{"formula": "zinc-blende Ge0.5Si0.5", "case": "Zr_Si defect, modeled as ordered, 1 x 10^20 uncharged defects per cm^3, with off-centering of the zirconium atom", "xc": "HSE06 (partly with r²SCAN force constants) + T-matrix and Boltzmann transport", "remark": "the same calculation in r2SCAN missed its lab check; from a small supercell, whose images affect the defect strongly; the real, disordered material conducts heat much less well", "κ_lat at 300 K with the defects modeled as pure mass disorder [W/mK]": 76.6, "κ_lat at 300 K with the defect modeled as a pure force-constant perturbation [W/mK]": 41.0}